Calculated properties

a-Sb0.17Se0.83; r2SCAN meta-GGA; εs 11.311
a-Ta0.55Bi0.35Ti0.1O2.1; r2SCAN meta-GGA (remark: a learned potential made the glass); εs 24.649
a-As0.15Te0.85; r2SCAN meta-GGA; εs 26.473
amorphous As19Te59Se22; r2SCAN meta-GGA; εs 21.625
a-Bi0.56Si0.39Zr0.05O1.72; r2SCAN meta-GGA (remark: a learned potential made the glass); εs 18.092
a-As0.16Sb0.16Se0.15S0.53; r2SCAN meta-GGA; εs 10.675
a-Al0.58Bi0.42O1.5; r2SCAN meta-GGA (remark: a learned potential made the glass); εs 18.267
a-Ga0.23Te0.07Se0.7; r2SCAN meta-GGA; εs 13.343